DFT results

Task: estimate the HSE06 result for monoclinic Li3BrICl (Cc) (remark: doubtful: it includes the strain energy of another functional's geometry).
Answer: E_mix (ref. Li3BrI2 and Li3BrCl2, both Imm2) 7.094 meV per atom